ferroelectric LiO3Ta, chlorine replacing oxygen (Cl_{O}) by r2SCAN → shortest Cl–Li bond length, q = +1 2.20 Å, distance of the Cl atom from the lattice site, charge +1 0.35 Å, shortest Cl–Li bond length, q = 0 2.19 Å, distance of the Cl atom from the lattice site, charge 0 0.37 Å